First-principles data

Compound, Symmetry, System, Functional, Remark, Result
a-InZnO (In:Zn = 5:1), -, "O atom (neighbours In at 2.05 Å (which has 5 O), In at 2.10 Å (6 O), In at 2.19 Å (6 O); H at 2.28 Å; 2.28 Å from the defect) at interstitial H (charge -1; as H on metal; nearest metals In at 1.9 Å, In at 2.0 Å, In at 2.2 Å, In at 3.2 Å and Zn at 3.3 Å)", HSE06 ΔSCF on r²SCAN geometries, "not checked against measurements; a learned potential made the glass; usually not the lowest form at this charge; without the cell's charged background, about 0.2 eV higher per unit of positive charge", O 1s core-level binding energy shift relative to the O average in the defect-free film -0.65 eV
Zr at the coincidence interface of Cu(111) with N-terminated WC-type TaN(0001), -, "one solute atom per 0.66 nm², matched at 4:3 surface cells, rotated by 30°, TaN strained by -0.6% and -0.6%", DFT-r2SCAN, "not checked against measurements; an idealized interface, with no sites tried inside the TaN; the two sides sheared, so it depends on the coverage; the fracture surfaces are metastable", "fracture-surface segregation energy of a solute from a substitutional site in bulk Cu to the TaN fracture surface, negative if bound -4.60 eV"
the gas-phase dissociation i-C3F7 → CF3CF + CF3, -, parent molecule: heptafluoroisopropyl radical, ωB97M-V//ωB97X-D3(BJ), not checked against measurements, 0 K bond dissociation energy 3.73 eV
"substrate-free HfO2 film with a thickness of 8 cation layers, cut parallel to the (011) plane of the polar Pca21 crystal", -, "polar axis c, with 3 × (O added as a peroxide) on each face per 37 Å² cell", r²SCAN on r²SCAN+rVV10 geometries, not checked against measurements, parent-crystal ΔE vs. bulk monoclinic (P21/c) 61.7 meV per cation; vacuum level offset ΔE_vac (positive polar face minus negative polar face) -1.24 eV
ZnInGaO4, #160, "Fe-for-In substitution, ordered model, charge +2, 3 unpaired electrons, no free-carrier scattering, 1e20 defects/cm³", r²SCAN + T-matrix and Boltzmann transport, "this method missed its lab check on dopants that give free carriers; the defect's scattering is probably a little low; leaves out scattering by the defect's spin or reorientation; the change in the bonds probably reaches beyond the atoms calculated; the real, disordered material conducts heat much less well", ⟨τ_ph-def⁻¹⟩ at 0.5 THz (IFC perturbation only) 0.046 ns⁻¹; ⟨τ_ph-def⁻¹⟩ at 1 THz (IFC perturbation only) 0.60 ns⁻¹; ⟨τ_ph-def⁻¹⟩ at 1.5 THz (IFC perturbation only) 2.9 ns⁻¹; ⟨τ_ph-def⁻¹⟩ at 2 THz (IFC perturbation only) 13 ns⁻¹; ⟨τ_ph-def⁻¹⟩ at 3 THz (IFC perturbation only) 56 ns⁻¹; ⟨τ_ph-def⁻¹⟩ at 4 THz (IFC perturbation only) 93 ns⁻¹
clean (0001)-oriented α-Al2O3 slab, -, "etch step (*F)2(*O)3AlF → the surface without it + AlF3(g) (AlF3 leaving; once the site has reacted with 3 HF), 1.37 nm² cell", ωB97M-V//r²SCAN+rVV10, not checked against measurements; it's only for a move to another site; other bonds change too; the saddle may be that of another motion, "reverse activation energy from the adsorbed products 2.55 eV; overall energy barrier, desorption included (largest energy rise from any state to any later state) 5.97 eV"
amorphous In-Ga-Zn oxide (In:Ga:Zn = 2:3:1), -, "Zn atom (neighbours O at 1.90, 1.99, 2.00 and 2.11 Å; nearest metal Ga at 2.82 Å; 5.11 Å from the defect) at an O vacancy (charge +1; the missing O was bonded to 1 In, 1 Ga and 1 Zn; nearest metals In at 1.9 Å, Zn at 2.3 Å, Ga at 2.6 Å, In at 3.0 Å and In at 3.2 Å)", DFT-r2SCAN, not checked against measurements; a learned potential made the glass; the isotropic part lacks core polarization; this form is never the stable one in HSE06, isotropic ⁶⁷Zn hyperfine coupling constant 11.7 MHz; principal ⁶⁷Zn hyperfine coupling constant of smallest magnitude 11.2 MHz; ⁶⁷Zn hyperfine tensor eigenvalue of second-largest magnitude 11.4 MHz; ⁶⁷Zn hyperfine coupling A_zz (largest-magnitude principal value) 12.5 MHz
Al(CH3)2Cl adsorbed on Al-terminated θ-CuAl2(001) precovered with 15.7 Al per nm², -, 1.46 nm² cell, optB88-vdW//rev-vdW-DF2, the same calculation in rev-vdW-DF2 missed its lab check on clean surfaces, energy of adsorption (negative = exothermic) -1.24 eV; shift in adsorption energy vs. the clean surface (positive if weaker) 0.14 eV
gas-phase dissociative electron attachment e⁻ + SnH2(NCMe) → SnH(NCMe) + H⁻, -, NCMe: acetonitrile, ωB97M-V//ωB97X-D3(BJ), not checked against measurements, thermodynamic threshold energy at 0 K 1.96 eV
"Ir_2/α-cristobalite SiO2(101), F coverage 4.9 per nm²", -, unreacted with the surface, DFT-PBEsol, the same calculation in r2SCAN+rVV10 missed its lab check; rests on an intact structure that is metastable against reacting with the surface, energy of the heaped or upright form less the flat-lying form 0.23 eV
a-InZnO (In:Zn = 2:1), -, "H atom (neighbours In at 1.81 Å (which has 5 O), In at 2.02 Å (5 O); nearest O at 2.40 and 2.48 Å) at an O vacancy holding two H (charge 0; as two H on metals; the missing O was bonded to 4 In; nearest metals In at 2.1 Å, In at 2.2 Å, In at 2.7 Å, In at 3.0 Å and In at 3.5 Å)", LAK on r²SCAN geometries, "such values missed their lab check, which had only other elements; a learned potential made the glass; the structure isn't a minimum in HSE06", ²H QCC (C_Q) 0.048 MHz; asymmetry parameter of the nuclear quadrupole interaction 0.41
bare Ir(111), -, "Si atom (in C4H10NSi; bonded to N, and to 3 Ir of the surface) of reacted SiH3(NEt2) (split into C4H10NSi (on Ir) and 3 × H (on Ir)), coverage 0.98 per nm²", PBEsol ΔSCF on r²SCAN+rVV10 geometries, not checked against measurements; other products may be lower, "core-level Si 2p3/2 binding-energy shift (relative to Si bonded to 3 H and N in gaseous SiH3(NEt2), after adding the adsorbate-free surface's work function) -1.03 eV"
aqueous reaction HF + H14OSi9 (SMILES O[Si]12[SiH2][SiH]3[SiH2][SiH]([SiH2][SiH]1[SiH2]3)[SiH2]2) → H15FOSi9 (SMILES O[Si]1(F)[SiH2][SiH]2[SiH2][SiH]([SiH3])[SiH2][SiH]1[SiH2]2), -, "undissociated molecules at 1 mol/L in pure water, no explicit solvent", ωB97M-V/C-PCM//B3LYP-D4, checked against only a few measurements, reaction Gibbs energy Δ_rG at 25 °C -105.2 kJ mol⁻¹
Mo, #229, "[1-11]-oriented step edge on the (110) face, unreconstructed, one layer high, from the vicinal (3 2 -1) surface with terraces 6.4 Å wide", LDA on rescaled PBEsol geometries, the same calculation in r2SCAN+rVV10 missed its lab check, step energy per repeat unit along the edge 458 meV; step line energy 169.9 meV/Å
borophosphosilicate glass with a 3:2:14 molar ratio of boron to phosphorus to silicon (model composition Si28B6P4O75), -, "one Kr atom, at one cell's lowest site, centred 3.06 Å from the nearest atom of the undisturbed glass, closest contact Kr to O 3.18 Å", rev-vdW-DF2 on r²SCAN+rVV10 geometries, not checked against measurements; the glass is a bond-switching model, "ΔE_sol (free gas → dissolved state, negative if exothermic) -0.26 eV"
amorphous Si3N4 surface with 4.3 NH2 nm⁻² and 4.3 NH nm⁻², -, "reaction [C2HN3]H* + RuO4 → [C2HN3]ORuO2(OH)* at a full inhibitor layer of 1,2,4-triazole (bound by triazole + NH2* → C2H2N3* + NH3; 3.4 per nm²), 1.16 nm² cell, gas at 10 Pa", transition-state theory on optB88-vdW//r²SCAN+rVV10, not checked against measurements; its edge-sharing tetrahedra may be unusually reactive; one patch of a glass that a learned potential made; the slab has a lower form; with estimated vibrations, "log₁₀ of the net reaction rate per surface site (s⁻¹) at 150 °C, side reactions ignored -6.6; log₁₀ of the net reaction rate per surface site (s⁻¹) at 250 °C, side reactions ignored -5.3; log₁₀ of the net reaction rate per surface site (s⁻¹) at 350 °C, side reactions ignored -4.4"
gaseous Fe(C4H6)(CO)3, -, name: (butadiene)tricarbonyliron, B2GP-PLYP-D3(BJ)//ωB97X-D3(BJ), not checked against measurements; the double hybrid and the other functionals disagree; spin-contaminated, AEA with rearrangement upon electron attachment -0.55 eV; vertical detachment energy (VDE) of the structurally rearranged anion 1.77 eV
TiSi, #62, "free-standing (010) nanofilm (thickness 1.09 nm), 6 atomic layers", RPBE on rescaled r²SCAN geometries, this method missed its lab check on elements' work functions, Φ 3.81 eV
AlF2I adsorbed on Al/Ni-terminated NiAl(110), -, -, detailed balance with unit sticking on rev-vdW-DF2, this method missed its lab check on binding energies; a bond is so stretched that an adsorbate may be little more than its pieces, log10 k_des (s⁻¹) at 200 °C -4.4; log10 k_des (s⁻¹) at 300 °C -0.8; log10 k_des (s⁻¹) at 400 °C 1.8
aqueous-phase [Cu(C2H8N2)(H2O)]+, -, "distorted trigonal planar, singlet, ligand bound by 2 amine N; ligand, in any protonation state: ethylenediamine", B3LYP-D4/C-PCM with no outer waters, -, maximum harmonic vibrational wavenumber 3823 1/cm
F occupying the oxygen site in amorphous 3:2:1 In-Ga-Zn oxide, -, "at an O site originally bonded to Ga at 2.00 Å, In at 2.15 Å, In at 2.17 Å, In at 2.23 Å, Fermi level at the conduction band minimum, against ½F2 and ½O2", DFT-HSE06, a learned potential made the glass; not checked against measurements; one site in one model, formation energy in charge state +1 -1.18 eV
an adlayer of NO on Al/Co-terminated CoAl(110), -, 0.91 nm² cell, r²SCAN+rVV10//rev-vdW-DF2, not checked against measurements; lies above a mixture of thinner and denser layers in rev-vdW-DF2; the slab's lower magnetic state isn't used, average adsorption energy per adsorbate at a coverage of 16.5 nm⁻² (negative if bound) -1.56 eV
gas-phase dissociative electron attachment e⁻ + GaH(OtBu) → GaH + OtBu⁻, -, -, CCSD(T)//ωB97X-D3(BJ), not checked against measurements, thermodynamic threshold energy at 0 K 0.59 eV
initially bare AlN(10-10) surface at HCl coverage of 9.7 nm⁻², -, 0.93 nm² cell, rev-vdW-DF2//r²SCAN+rVV10, "a rebuilt layer, which a real surface needn't reach", "E_vac(modified) − E_vac(unmodified), each relative to the potential deep in the slab 2.47 eV"